Calculated properties

Task: estimate the DFT-HSE06 result for Nb4Rh(10-11) surface (space group R-3m) (11.4 Å film).
Answer: calculated bandgap energy 0.00 eV